{"compound": "ordered Al₀.₅Ga₀.₅Sb", "space_group": "P4/mmm, #123", "method": "HSE03+SOC", "computed Eg [eV]": 0.00}
{"compound": "W2MoS6", "system": "sheet, -0.5% biaxial strain in its plane", "method": "PET-OMat-S+D3(BJ) (machine-learned potential)", "E(ε) − E(0) [meV per atom]": 0.748, "average in-plane stress (tensile positive) [N/m]": -0.844}